DFT (LDA) gives Cl (Pbca, #61) (at 8 GPa) an orientationally averaged effective hole mass (harmonic average) of 0.971 mₑ.

DFT-PBEsol gives ordered Cd0.75Hg0.25S0.5Te0.5 (Pmm2, #25) a mass per unit volume of 6.064 g/cm^3, an average distance from each atom to its closest neighbor of 2.646 angstrom, a unit-cell parameter a of 4.390 angstrom, a lattice parameter b of 4.394 angstrom, a c-axis length of 12.17 angstrom and a mean Hg-site bond distance (CN = 4) of 2.689 angstrom.